First-principles data

We ran PW6B95-D3(BJ)//ωB97X-D3(BJ) on the gas-phase ligand-exchange reaction MoO$_2$Cl$_2$ + SiH(CH$_3$)$_3$ → MoH(O)$_2$Cl + SiCl(CH$_3$)$_3$ (remark: not checked against measurements) and found that its Δ$_r$H(298 K) is 16.5 kJ mol⁻¹.

We ran rev-vdW-DF2 on the reaction C2H6* → C2H5* + H* on Cu(111) and found that its transition-state C–H bond length for the bond being broken is 1.80 Å, its magnitude of the imaginary frequency at the transition state in the rigid-slab approximation is 745 1/cm, its q$_{ads}$(TS), net Bader charge is -0.18 e and its ZPE correction to E$_a$,fwd is -0.16 eV.